DFT results

## zinc-blende gallium arsenide, Ga-site vacancy (VGa), charge -2, spin 1/2, about C3v symmetry, nucleus: As with 3 Ga at 2.45 to 2.46 Å, with the most spin
PBEsol on HSE06 geometries results
remark: sensitive to the k-mesh; the isotropic part lacks core polarization; in a test radical the isotropic part was over 25% off the all-electron value
isotropic part of the ⁷⁵As hyperfine interaction: 260 MHz
⁷⁵As dipolar hyperfine coupling A_dip (A∥ = A_iso + 2A_dip): 112 MHz